Computed values

crystal  symmetry  system  method  defect's donor level, below the conduction-band bottom [eV]  defect's deepest level, from the nearer band edge [eV]
ordered In0.875Al0.125As  F-43m, cubic  chromium atom occupying an aluminum lattice site  r²SCAN+rVV10, against HSE06's band edges  0.55  0.14